Simulation summary

substitutional N at the O site in a-InGaZnO with In:Ga:Zn = 4:1:1, average over sites, Fermi energy at the conduction band bottom, with respect to ½N2 and ½O2 by DFT-HSE06 (remark: a learned potential made the glass; not checked against measurements, and a related check on crystals missed; a single hole may be bound too weakly) → formation energy of the defect in the 0 charge state 4.77 eV
adsorbed C2 on the Al-terminated γ-TiAl(110) surface by rev-vdW-DF2 (remark: this method missed its lab check) → formation energy w.r.t. CH4(g) + H2(g) 2.85 eV
Ti(CH3CH(CH3)OH)N adsorbed on N/Ti-terminated TiN(100) by r2SCAN+rVV10//rev-vdW-DF2 (remark: the same calculation in rev-vdW-DF2 missed its lab check) → formation energy (reference states: Ti(s), CH4(g), H2O(g), NH3(g), H2(g)) 2.07 eV
O-vacancy defect near the interface between Al2O3 and Ge(001), 3.5 Å into the amorphous Al2O3 from interface 1, the upper (001) face of Ge against Al2O3, at a site bonded to 3 Al, Fermi level at the VBM of Ge, against O2 molecules by HISS (remark: one site in one model; includes a wider rearrangement of the stack; not converged with the cell's size; a lower structure may be missing; not checked against measurements) → formation energy, charge state +2 3.08 eV
SiF adsorbed on the Si-terminated C54-TiSi2(111) surface precovered with 17.6 Si atoms/nm², periodic surface cell of 1.36 square nanometres by RPBE//rev-vdW-DF2 (remark: the same calculation in rev-vdW-DF2 missed its lab check on clean surfaces; the surface itself rearranges; the layer rearranges into a lower form than its reference; the layer has a lower arrangement that the search missed; the search may have missed a lower arrangement of the layer) → reaction energy to form it from the gases HF, SiH4 and H2 -1.19 eV
atomic boron adsorbed on platinum (111) by RPBE//rev-vdW-DF2 (remark: the same calculation in rev-vdW-DF2 missed its lab check) → formation energy w.r.t. BH3(g) + H2(g) -1.25 eV
substitutional Cl at the O site in a-InGaZnO with In:Ga:Zn = 1:3:6, O site with original O–Zn bond lengths of 1.93, 1.98, 2.00 and 2.11 Å, EF at the CBM, referenced to ½Cl2 and ½O2 by DFT-r2SCAN (remark: a learned potential made the glass; not checked against measurements; one site in one model) → formation energy of the defect in the +1 charge state 0.90 eV
amorphous gallium zinc oxide (1:5 Ga:Zn) with one O replaced by F, O site originally coordinated by Ga (1.84 Å) and three Zn (1.96, 2.06, 2.15 Å), EF at the CBM, referenced to ½F2 and ½O2 by HISS (remark: a learned potential made the glass; not checked against measurements; one site in one model; the ion has left its site, so it's more like an interstitial near a neutral vacancy) → formation energy of the defect in the -1 charge state -0.19 eV